Simulation summary

Crystal & System & Method & Remark & Result \\
\hline
perovskite-type NaTaO$_3$ & (001) epilayer with +2% biaxial strain, sp. gr. P1 & r2SCAN+rVV10 & not checked against measurements & effective coordination number of Ta 5.9; largest displacement of Ta from its ideal site 0.07 Å; largest displacement of O from its ideal site 0.44 Å \\
lead- and tantalum-doped TiO$_2$ anatase (1 Pb and 2 Ta in place of titanium in 16 formula units) & stress-free P1 structure, lowest-energy arrangement identified & r2SCAN+rVV10 & not checked against measurements & effective coordination number of Ta 5.9; largest displacement of Ta from its ideal site 0.21 Å; mean bond length of Pb 2.417 Å; shortest bond of Pb 2.389 Å; effective coordination number of Pb 6; largest displacement of Pb from its ideal site 0.16 Å \\